AgAuS (Cmcm)
functional: optB88-vdW
remark: doubtful: it relaxed to a cell whose proportions differ from the given one's by over 8%
hole mass (harmonic mean over directions): 0.451 m_e
shear modulus (Hill average): 10.37 GPa
Young's modulus (Hill average): 29.28 GPa
Poisson's ratio (Hill average): 0.411
longitudinal speed of sound in a polycrystal: 2.705 km/s

ZrPtSe4, sheet
functional: HSE03
electron affinity: 4.87 eV

Al2GaBAs4 (P-42m), +2.4% biaxial strain in the (001) plane, other dimensions held
functional: r²SCAN+rVV10
hole mass (harmonic mean over directions): 0.177 m_e

Pb2ZrNbO6 (P4/mmm), +3% uniaxial strain along [001]
functional: PBEsol
density of states within about 0.2 eV of the Fermi level: 0.336 states/eV per atom
energy relative to the unstrained cell: 9.447 meV/atom
uniaxial stress, positive in tension: 7.193 GPa

HgCd4Se2Te3 (No. 44), (100) in-plane biaxial strain of +0.5%
functional: PBE
remark: doubtful: the gap is so narrow that the bands may be crossed or inverted
calculated smallest direct gap: 0.038 eV

L12 Ru3Nb
functional: PBE
bulk modulus: 269 GPa

Sc4YN5 (No. 166)
functional: PET-OMat-S (machine-learned potential)
elastic constant C44: 137.2 GPa
Poisson's ratio (Hill average): 0.196
longitudinal speed of sound in a polycrystal: 8.955 km/s
transverse speed of sound in a polycrystal: 5.508 km/s
elastic Debye temperature: 787.1 K

Pb3SnSe2Te2 (No. 6)
functional: revPBE
calculated smallest direct gap: 0.468 eV

ordered CdSe0.375Te0.625 (No. 6), Pm ordering, 46% unlike pairs
functional: r2SCAN
lattice constant a: 7.838 Å
lattice constant b: 4.530 Å
lattice constant c: 15.01 Å
density: 5.615 g/cm³
mean distance to the nearest neighbour: 2.726 Å
β of the conventional cell: 100.1 °

Pb2Ge2S3Se3 (C2/m)
functional: PBEsol
density of states within about 0.2 eV of the Fermi level: 0.384 states/eV per atom

α-silicon nitride, (11-20) in-plane biaxial strain of -0.5%
functional: GFN1-xTB (tight binding)
mean electron mass: 0.87 electron masses
lab value: Si3N4 (amorphous): electron mass 0.5 m_e (film, approximate value)

Al7P6As (No. 8)
functional: PBE
remark: doubtful
mean electron mass: 0.32 electron masses